Calculated properties

Calculations on Ca<sub>2</sub>AsPS<sub>6</sub> (No. 146) ((0001)-plane biaxial strain: +1%) with r2SCAN+D3(BJ) yield a calculated band-gap energy of 2.63 eV.